First-principles data

Formula & Space group & Case & Theory & γ$_{surf}$ [J/m^2] \\
\hline
K2CuP & Cmcm & (110) surface & r2SCAN+rVV10 & 0.5 \\